HfZr2TiTe8 (P2/m); DFT (PBE) (remark: doubtful: it includes the strain energy of another functional's geometry); mixing energy relative to Hf3TiTe8 and Zr3TiTe8 in the P2/m structure 0.787 meV per atom